{"compound": "HfMoSi", "space_group": "Pnma, no. 62", "system": "r2SCAN structure, axes b < a < c", "method": "PBEsol + Boltzmann transport with a constant mean free path", "remark": "not checked against measurements", "transverse orbital magnetoresistance Δρ/ρ (averaged over three axes, with field times mean free path at 100 T nm) [%]": 2.6, "transverse orbital magnetoresistance Δρ/ρ (averaged over three axes, with field times mean free path at 1000 T nm) [%]": 69, "longitudinal orbital magnetoresistance Δρ/ρ (averaged over three axes, with field times mean free path at 100 T nm) [%]": 1.3, "longitudinal orbital magnetoresistance Δρ/ρ (averaged over three axes, with field times mean free path at 1000 T nm) [%]": 25}
{"compound": "monoclinic CoGe", "space_group": "C2/m", "system": "r2SCAN structure, axes b < c < a", "method": "PBEsol + Boltzmann transport with a constant mean free path", "remark": "not checked against measurements", "transverse orbital magnetoresistance Δρ/ρ (averaged over three axes, with field times mean free path at 100 T nm) [%]": 0.72, "transverse orbital magnetoresistance Δρ/ρ (averaged over three axes, with field times mean free path at 1000 T nm) [%]": 22, "longitudinal orbital magnetoresistance Δρ/ρ (averaged over three axes, with field times mean free path at 100 T nm) [%]": 0.36, "longitudinal orbital magnetoresistance Δρ/ρ (averaged over three axes, with field times mean free path at 1000 T nm) [%]": 11}
{"compound": "L12 Pt₃Ga", "space_group": "Pm3̄m, no. 221", "system": "r2SCAN structure", "method": "r²SCAN with spin–orbit coupling + Boltzmann transport with a constant mean free path", "remark": "not checked against measurements; the lattice has imaginary phonons at 295 K in one or more functionals", "transverse orbital magnetoresistance Δρ/ρ (averaged over three axes, with field times mean free path at 100 T nm) [%]": 0.55, "transverse orbital magnetoresistance Δρ/ρ (averaged over three axes, with field times mean free path at 1000 T nm) [%]": 24, "longitudinal orbital magnetoresistance Δρ/ρ (averaged over three axes, with field times mean free path at 100 T nm) [%]": 0.36, "longitudinal orbital magnetoresistance Δρ/ρ (averaged over three axes, with field times mean free path at 1000 T nm) [%]": 16}
{"compound": "YIr3B2", "space_group": "P6/mmm", "system": "r2SCAN structure", "method": "r²SCAN with spin–orbit coupling + Boltzmann transport with a constant mean free path", "remark": "not checked against measurements", "transverse orbital magnetoresistance Δρ/ρ (averaged over three axes, with field times mean free path at 100 T nm) [%]": 1.7, "transverse orbital magnetoresistance Δρ/ρ (averaged over three axes, with field times mean free path at 1000 T nm) [%]": 46, "longitudinal orbital magnetoresistance Δρ/ρ (averaged over three axes, with field times mean free path at 100 T nm) [%]": 0.72, "longitudinal orbital magnetoresistance Δρ/ρ (averaged over three axes, with field times mean free path at 1000 T nm) [%]": 13}
{"compound": "YPb₃", "space_group": "Pm3̄m, no. 221", "system": "r2SCAN structure", "method": "r²SCAN with spin–orbit coupling + Boltzmann transport with a constant mean free path", "remark": "not checked against measurements", "transverse orbital magnetoresistance Δρ/ρ (averaged over three axes, with field times mean free path at 100 T nm) [%]": 1.5, "transverse orbital magnetoresistance Δρ/ρ (averaged over three axes, with field times mean free path at 1000 T nm) [%]": 31, "longitudinal orbital magnetoresistance Δρ/ρ (averaged over three axes, with field times mean free path at 100 T nm) [%]": 1.3, "longitudinal orbital magnetoresistance Δρ/ρ (averaged over three axes, with field times mean free path at 1000 T nm) [%]": 23}
{"compound": "Ti₃B₄", "space_group": "Immm, no. 71", "system": "r2SCAN structure, axes a < b < c", "method": "PBEsol + Boltzmann transport with a constant mean free path", "remark": "not checked against measurements", "transverse orbital magnetoresistance Δρ/ρ (averaged over three axes, with field times mean free path at 100 T nm) [%]": 1.3, "transverse orbital magnetoresistance Δρ/ρ (averaged over three axes, with field times mean free path at 1000 T nm) [%]": 34, "longitudinal orbital magnetoresistance Δρ/ρ (averaged over three axes, with field times mean free path at 100 T nm) [%]": 0.43, "longitudinal orbital magnetoresistance Δρ/ρ (averaged over three axes, with field times mean free path at 1000 T nm) [%]": 11}
{"compound": "A15 Mo₃Al", "system": "r2SCAN structure", "method": "r²SCAN with spin–orbit coupling + Boltzmann transport with a constant mean free path", "remark": "not checked against measurements", "transverse orbital magnetoresistance Δρ/ρ (averaged over three axes, with field times mean free path at 100 T nm) [%]": 1.5, "transverse orbital magnetoresistance Δρ/ρ (averaged over three axes, with field times mean free path at 1000 T nm) [%]": 34, "longitudinal orbital magnetoresistance Δρ/ρ (averaged over three axes, with field times mean free path at 100 T nm) [%]": 0.33, "longitudinal orbital magnetoresistance Δρ/ρ (averaged over three axes, with field times mean free path at 1000 T nm) [%]": 3.2}
{"compound": "BaRu₃Sn₆", "space_group": "Cmcm, no. 63", "system": "r2SCAN structure, axes c < a < b", "method": "r²SCAN + Boltzmann transport with a constant mean free path", "remark": "not checked against measurements", "transverse orbital magnetoresistance Δρ/ρ (averaged over three axes, with field times mean free path at 100 T nm) [%]": 2.8, "transverse orbital magnetoresistance Δρ/ρ (averaged over three axes, with field times mean free path at 1000 T nm) [%]": 97, "longitudinal orbital magnetoresistance Δρ/ρ (averaged over three axes, with field times mean free path at 100 T nm) [%]": 0.93, "longitudinal orbital magnetoresistance Δρ/ρ (averaged over three axes, with field times mean free path at 1000 T nm) [%]": 16}
{"compound": "antifluorite Rh₂P", "system": "r2SCAN structure", "method": "LAK + Boltzmann transport with a constant mean free path", "remark": "not checked against measurements", "transverse orbital magnetoresistance Δρ/ρ (averaged over three axes, with field times mean free path at 100 T nm) [%]": 0.27, "transverse orbital magnetoresistance Δρ/ρ (averaged over three axes, with field times mean free path at 1000 T nm) [%]": 13, "longitudinal orbital magnetoresistance Δρ/ρ (averaged over three axes, with field times mean free path at 100 T nm) [%]": 0.073, "longitudinal orbital magnetoresistance Δρ/ρ (averaged over three axes, with field times mean free path at 1000 T nm) [%]": 2.0}
{"compound": "NaAlGe", "space_group": "P4/nmm, no. 129", "system": "r2SCAN structure", "method": "r²SCAN with spin–orbit coupling + Boltzmann transport with a constant mean free path", "remark": "not checked against measurements", "transverse orbital magnetoresistance Δρ/ρ (averaged over three axes, with field times mean free path at 100 T nm) [%]": 6.1, "transverse orbital magnetoresistance Δρ/ρ (averaged over three axes, with field times mean free path at 1000 T nm) [%]": 150, "longitudinal orbital magnetoresistance Δρ/ρ (averaged over three axes, with field times mean free path at 100 T nm) [%]": 1.9, "longitudinal orbital magnetoresistance Δρ/ρ (averaged over three axes, with field times mean free path at 1000 T nm) [%]": 11}
{"compound": "Zr₃Cu₄Ge₂", "space_group": "P6̄2m, no. 189", "system": "r2SCAN structure", "method": "r²SCAN with spin–orbit coupling + Boltzmann transport with a constant mean free path", "remark": "not checked against measurements", "transverse orbital magnetoresistance Δρ/ρ (averaged over three axes, with field times mean free path at 100 T nm) [%]": 2.2, "transverse orbital magnetoresistance Δρ/ρ (averaged over three axes, with field times mean free path at 1000 T nm) [%]": 73, "longitudinal orbital magnetoresistance Δρ/ρ (averaged over three axes, with field times mean free path at 100 T nm) [%]": 0.72, "longitudinal orbital magnetoresistance Δρ/ρ (averaged over three axes, with field times mean free path at 1000 T nm) [%]": 10}
{"compound": "C14 MoBe2", "space_group": "P63/mmc", "system": "r2SCAN structure", "method": "LAK + Boltzmann transport with a constant mean free path", "remark": "not checked against measurements", "transverse orbital magnetoresistance Δρ/ρ (averaged over three axes, with field times mean free path at 100 T nm) [%]": 3.1, "transverse orbital magnetoresistance Δρ/ρ (averaged over three axes, with field times mean free path at 1000 T nm) [%]": 72, "longitudinal orbital magnetoresistance Δρ/ρ (averaged over three axes, with field times mean free path at 100 T nm) [%]": 1.5, "longitudinal orbital magnetoresistance Δρ/ρ (averaged over three axes, with field times mean free path at 1000 T nm) [%]": 23}
{"compound": "Ti₂Ni₂In", "space_group": "P4₂/mnm, no. 136", "system": "r2SCAN structure", "method": "HSE06 + Boltzmann transport with a constant mean free path", "remark": "not checked against measurements", "transverse orbital magnetoresistance Δρ/ρ (averaged over three axes, with field times mean free path at 100 T nm) [%]": 1.8, "transverse orbital magnetoresistance Δρ/ρ (averaged over three axes, with field times mean free path at 1000 T nm) [%]": 28, "longitudinal orbital magnetoresistance Δρ/ρ (averaged over three axes, with field times mean free path at 100 T nm) [%]": 1.2, "longitudinal orbital magnetoresistance Δρ/ρ (averaged over three axes, with field times mean free path at 1000 T nm) [%]": 16}
{"compound": "Zr2Rh", "space_group": "I4/mcm", "system": "r2SCAN structure", "method": "r²SCAN with spin–orbit coupling + Boltzmann transport with a constant mean free path", "remark": "not checked against measurements; the lattice has imaginary phonons at 295 K in one or more functionals", "transverse orbital magnetoresistance Δρ/ρ (averaged over three axes, with field times mean free path at 100 T nm) [%]": 2.0, "transverse orbital magnetoresistance Δρ/ρ (averaged over three axes, with field times mean free path at 1000 T nm) [%]": 57, "longitudinal orbital magnetoresistance Δρ/ρ (averaged over three axes, with field times mean free path at 100 T nm) [%]": 0.95, "longitudinal orbital magnetoresistance Δρ/ρ (averaged over three axes, with field times mean free path at 1000 T nm) [%]": 22}
{"compound": "klockmannite CuSe", "system": "r2SCAN structure", "method": "HSE06 + Boltzmann transport with a constant mean free path", "remark": "not checked against measurements", "transverse orbital magnetoresistance Δρ/ρ (averaged over three axes, with field times mean free path at 100 T nm) [%]": 0.88, "transverse orbital magnetoresistance Δρ/ρ (averaged over three axes, with field times mean free path at 1000 T nm) [%]": 31, "longitudinal orbital magnetoresistance Δρ/ρ (averaged over three axes, with field times mean free path at 100 T nm) [%]": 0.37, "longitudinal orbital magnetoresistance Δρ/ρ (averaged over three axes, with field times mean free path at 1000 T nm) [%]": 4.3}
{"compound": "AlB2-type BaGa₂", "space_group": "P6/mmm, no. 191", "system": "r2SCAN structure", "method": "LAK + Boltzmann transport with a constant mean free path", "remark": "not checked against measurements", "transverse orbital magnetoresistance Δρ/ρ (averaged over three axes, with field times mean free path at 100 T nm) [%]": 1.1, "transverse orbital magnetoresistance Δρ/ρ (averaged over three axes, with field times mean free path at 1000 T nm) [%]": 28, "longitudinal orbital magnetoresistance Δρ/ρ (averaged over three axes, with field times mean free path at 100 T nm) [%]": 0.27, "longitudinal orbital magnetoresistance Δρ/ρ (averaged over three axes, with field times mean free path at 1000 T nm) [%]": 9.6}
{"compound": "α-Al", "system": "r2SCAN structure", "method": "LAK + Boltzmann transport with a constant mean free path", "remark": "not checked against measurements", "transverse orbital magnetoresistance Δρ/ρ (averaged over three axes, with field times mean free path at 100 T nm) [%]": 0.87, "transverse orbital magnetoresistance Δρ/ρ (averaged over three axes, with field times mean free path at 1000 T nm) [%]": 20, "longitudinal orbital magnetoresistance Δρ/ρ (averaged over three axes, with field times mean free path at 100 T nm) [%]": 0.41, "longitudinal orbital magnetoresistance Δρ/ρ (averaged over three axes, with field times mean free path at 1000 T nm) [%]": 7.6}
{"compound": "LaPdCd", "space_group": "P-62m", "system": "r2SCAN structure", "method": "PBEsol + Boltzmann transport with a constant mean free path", "remark": "not checked against measurements", "transverse orbital magnetoresistance Δρ/ρ (averaged over three axes, with field times mean free path at 100 T nm) [%]": 3.2, "transverse orbital magnetoresistance Δρ/ρ (averaged over three axes, with field times mean free path at 1000 T nm) [%]": 69, "longitudinal orbital magnetoresistance Δρ/ρ (averaged over three axes, with field times mean free path at 100 T nm) [%]": 1.7, "longitudinal orbital magnetoresistance Δρ/ρ (averaged over three axes, with field times mean free path at 1000 T nm) [%]": 29}
{"compound": "fluorite-type AuGa₂", "system": "r2SCAN structure", "method": "PBEsol + Boltzmann transport with a constant mean free path", "remark": "not checked against measurements", "transverse orbital magnetoresistance Δρ/ρ (averaged over three axes, with field times mean free path at 100 T nm) [%]": 0.73, "transverse orbital magnetoresistance Δρ/ρ (averaged over three axes, with field times mean free path at 1000 T nm) [%]": 26, "longitudinal orbital magnetoresistance Δρ/ρ (averaged over three axes, with field times mean free path at 100 T nm) [%]": 0.51, "longitudinal orbital magnetoresistance Δρ/ρ (averaged over three axes, with field times mean free path at 1000 T nm) [%]": 16}
{"compound": "LuPdGa₂", "space_group": "Cmcm, no. 63", "system": "r2SCAN structure, axes a < c < b", "method": "HSE06 + Boltzmann transport with a constant mean free path", "remark": "not checked against measurements", "transverse orbital magnetoresistance Δρ/ρ (averaged over three axes, with field times mean free path at 100 T nm) [%]": 0.89, "transverse orbital magnetoresistance Δρ/ρ (averaged over three axes, with field times mean free path at 1000 T nm) [%]": 26, "longitudinal orbital magnetoresistance Δρ/ρ (averaged over three axes, with field times mean free path at 100 T nm) [%]": 0.33, "longitudinal orbital magnetoresistance Δρ/ρ (averaged over three axes, with field times mean free path at 1000 T nm) [%]": 9.8}
{"compound": "Sr₃Au₂", "space_group": "R3̄, no. 148", "system": "r2SCAN structure", "method": "LAK + Boltzmann transport with a constant mean free path", "remark": "not checked against measurements", "transverse orbital magnetoresistance Δρ/ρ (averaged over three axes, with field times mean free path at 100 T nm) [%]": 5.2, "transverse orbital magnetoresistance Δρ/ρ (averaged over three axes, with field times mean free path at 1000 T nm) [%]": 97, "longitudinal orbital magnetoresistance Δρ/ρ (averaged over three axes, with field times mean free path at 100 T nm) [%]": 3.1, "longitudinal orbital magnetoresistance Δρ/ρ (averaged over three axes, with field times mean free path at 1000 T nm) [%]": 40}
{"compound": "ScRhSi2", "space_group": "Pnma", "system": "r2SCAN structure, axes b < a < c", "method": "LAK + Boltzmann transport with a constant mean free path", "remark": "not checked against measurements", "transverse orbital magnetoresistance Δρ/ρ (averaged over three axes, with field times mean free path at 100 T nm) [%]": 3.1, "transverse orbital magnetoresistance Δρ/ρ (averaged over three axes, with field times mean free path at 1000 T nm) [%]": 74, "longitudinal orbital magnetoresistance Δρ/ρ (averaged over three axes, with field times mean free path at 100 T nm) [%]": 1.3, "longitudinal orbital magnetoresistance Δρ/ρ (averaged over three axes, with field times mean free path at 1000 T nm) [%]": 22}
{"compound": "ZrRhGa", "space_group": "P-62m", "system": "r2SCAN structure", "method": "HSE06 + Boltzmann transport with a constant mean free path", "remark": "not checked against measurements", "transverse orbital magnetoresistance Δρ/ρ (averaged over three axes, with field times mean free path at 100 T nm) [%]": 1.4, "transverse orbital magnetoresistance Δρ/ρ (averaged over three axes, with field times mean free path at 1000 T nm) [%]": 40, "longitudinal orbital magnetoresistance Δρ/ρ (averaged over three axes, with field times mean free path at 100 T nm) [%]": 0.49, "longitudinal orbital magnetoresistance Δρ/ρ (averaged over three axes, with field times mean free path at 1000 T nm) [%]": 12}
{"compound": "BaPd₄B", "space_group": "Pnma, no. 62", "system": "r2SCAN structure, axes b < a < c", "method": "r²SCAN + Boltzmann transport with a constant mean free path", "remark": "not checked against measurements", "transverse orbital magnetoresistance Δρ/ρ (averaged over three axes, with field times mean free path at 100 T nm) [%]": 4.4, "transverse orbital magnetoresistance Δρ/ρ (averaged over three axes, with field times mean free path at 1000 T nm) [%]": 110, "longitudinal orbital magnetoresistance Δρ/ρ (averaged over three axes, with field times mean free path at 100 T nm) [%]": 2.4, "longitudinal orbital magnetoresistance Δρ/ρ (averaged over three axes, with field times mean free path at 1000 T nm) [%]": 39}
{"compound": "CaAg", "space_group": "Cmcm", "system": "r2SCAN structure, axes a < c < b", "method": "HSE06 + Boltzmann transport with a constant mean free path", "remark": "not checked against measurements", "transverse orbital magnetoresistance Δρ/ρ (averaged over three axes, with field times mean free path at 100 T nm) [%]": 1.8, "transverse orbital magnetoresistance Δρ/ρ (averaged over three axes, with field times mean free path at 1000 T nm) [%]": 40, "longitudinal orbital magnetoresistance Δρ/ρ (averaged over three axes, with field times mean free path at 100 T nm) [%]": 0.65, "longitudinal orbital magnetoresistance Δρ/ρ (averaged over three axes, with field times mean free path at 1000 T nm) [%]": 12}
{"compound": "YNi₂P₂", "space_group": "I4/mmm, no. 139", "system": "r2SCAN structure", "method": "HSE06 + Boltzmann transport with a constant mean free path", "remark": "not checked against measurements", "transverse orbital magnetoresistance Δρ/ρ (averaged over three axes, with field times mean free path at 100 T nm) [%]": 0.52, "transverse orbital magnetoresistance Δρ/ρ (averaged over three axes, with field times mean free path at 1000 T nm) [%]": 16, "longitudinal orbital magnetoresistance Δρ/ρ (averaged over three axes, with field times mean free path at 100 T nm) [%]": 0.40, "longitudinal orbital magnetoresistance Δρ/ρ (averaged over three axes, with field times mean free path at 1000 T nm) [%]": 11}
{"compound": "NiBe", "space_group": "Pm-3m", "system": "r2SCAN structure", "method": "HSE06 + Boltzmann transport with a constant mean free path", "remark": "not checked against measurements; the lattice has imaginary phonons at 295 K in one or more functionals", "transverse orbital magnetoresistance Δρ/ρ (averaged over three axes, with field times mean free path at 100 T nm) [%]": 0.72, "transverse orbital magnetoresistance Δρ/ρ (averaged over three axes, with field times mean free path at 1000 T nm) [%]": 24, "longitudinal orbital magnetoresistance Δρ/ρ (averaged over three axes, with field times mean free path at 100 T nm) [%]": 0.076, "longitudinal orbital magnetoresistance Δρ/ρ (averaged over three axes, with field times mean free path at 1000 T nm) [%]": 2.0}
{"compound": "LiRh₂Ge", "space_group": "Fm3̄m, no. 225", "system": "r2SCAN structure", "method": "r²SCAN + Boltzmann transport with a constant mean free path", "remark": "not checked against measurements", "transverse orbital magnetoresistance Δρ/ρ (averaged over three axes, with field times mean free path at 100 T nm) [%]": 0.30, "transverse orbital magnetoresistance Δρ/ρ (averaged over three axes, with field times mean free path at 1000 T nm) [%]": 15, "longitudinal orbital magnetoresistance Δρ/ρ (averaged over three axes, with field times mean free path at 100 T nm) [%]": 0.084, "longitudinal orbital magnetoresistance Δρ/ρ (averaged over three axes, with field times mean free path at 1000 T nm) [%]": 2.3}
{"compound": "FeSi-type PdAl", "system": "r2SCAN structure", "method": "PBEsol + Boltzmann transport with a constant mean free path", "remark": "not checked against measurements", "transverse orbital magnetoresistance Δρ/ρ (averaged over three axes, with field times mean free path at 100 T nm) [%]": 1.7, "transverse orbital magnetoresistance Δρ/ρ (averaged over three axes, with field times mean free path at 1000 T nm) [%]": 64, "longitudinal orbital magnetoresistance Δρ/ρ (averaged over three axes, with field times mean free path at 100 T nm) [%]": 0.61, "longitudinal orbital magnetoresistance Δρ/ρ (averaged over three axes, with field times mean free path at 1000 T nm) [%]": 15}
{"compound": "SrPdGe3", "space_group": "I4mm", "system": "r2SCAN structure", "method": "PBEsol + Boltzmann transport with a constant mean free path", "remark": "not checked against measurements", "transverse orbital magnetoresistance Δρ/ρ (averaged over three axes, with field times mean free path at 100 T nm) [%]": 1.6, "transverse orbital magnetoresistance Δρ/ρ (averaged over three axes, with field times mean free path at 1000 T nm) [%]": 46, "longitudinal orbital magnetoresistance Δρ/ρ (averaged over three axes, with field times mean free path at 100 T nm) [%]": 0.71, "longitudinal orbital magnetoresistance Δρ/ρ (averaged over three axes, with field times mean free path at 1000 T nm) [%]": 15}
{"compound": "Ca₃Pb", "space_group": "Pm3̄m, no. 221", "system": "r2SCAN structure", "method": "LAK + Boltzmann transport with a constant mean free path", "remark": "not checked against measurements; its Fermi surface is small, so slight doping could change this greatly; it has a gap, or nearly one, in some functional, so may be no metal; the lattice has imaginary phonons at 295 K in one or more functionals", "transverse orbital magnetoresistance Δρ/ρ (averaged over three axes, with field times mean free path at 100 T nm) [%]": 8.3, "transverse orbital magnetoresistance Δρ/ρ (averaged over three axes, with field times mean free path at 1000 T nm) [%]": 240, "longitudinal orbital magnetoresistance Δρ/ρ (averaged over three axes, with field times mean free path at 100 T nm) [%]": 3.7, "longitudinal orbital magnetoresistance Δρ/ρ (averaged over three axes, with field times mean free path at 1000 T nm) [%]": 14}
{"compound": "LuNiPb", "space_group": "P6̄2m, no. 189", "system": "r2SCAN structure", "method": "PBEsol + Boltzmann transport with a constant mean free path", "remark": "not checked against measurements", "transverse orbital magnetoresistance Δρ/ρ (averaged over three axes, with field times mean free path at 100 T nm) [%]": 1.1, "transverse orbital magnetoresistance Δρ/ρ (averaged over three axes, with field times mean free path at 1000 T nm) [%]": 37, "longitudinal orbital magnetoresistance Δρ/ρ (averaged over three axes, with field times mean free path at 100 T nm) [%]": 0.50, "longitudinal orbital magnetoresistance Δρ/ρ (averaged over three axes, with field times mean free path at 1000 T nm) [%]": 14}